First-principles data

DFT (r2SCAN) run on TiTa2Mo5 [I4/mmm], neutral Ti-on-Mo antisite (next to 8 Mo), 32-atom cell finished: density of states N(E) averaged over approximately EF ± 0.4 eV = 0.886 states/eV per atom
DFT (r2SCAN) run on Ca1 Fe2 P1 Si1 [I4mm] finished: density of states N(E) averaged over approximately EF ± 0.4 eV = 0.705 states/eV per atom